First-principles data

We ran r²SCAN+rVV10 on an individual B atom on the (10-10) surface of Ru (remark: this method missed its lab check on barriers; the slab's magnetism may be an artefact) and found that its activation energy for adatom hopping along the easiest direction is 0.775 eV and its hopping diffusion barrier along the second easiest direction is 1.083 eV. We ran PBEsol on a single Co adatom on Cu(100) with Pd in a quarter of its top layer (remark: not checked against measurements; the added element's arrangement is assumed) and found that its activation energy for adatom hopping along the easiest direction is 0.764 eV and its activation energy for adatom exchange with a surface atom is 0.761 eV. We ran PBEsol on a single adatom of W on Mo(110) with one quarter of its top-layer sites taken by Cu (remark: not checked against measurements; the added element's arrangement is assumed) and found that its activation energy for adatom hopping along the easiest direction is 1.127 eV and its activation energy for adatom exchange with a surface atom is 1.008 eV. We ran RPBE on an individual Zr atom on the (100) surface of Ir (remark: the same calculation in r2SCAN+rVV10 missed its lab check on barriers) and found that its activation energy for adatom hopping along the easiest direction is 1.000 eV and its activation energy for adatom exchange with a surface atom is 1.474 eV.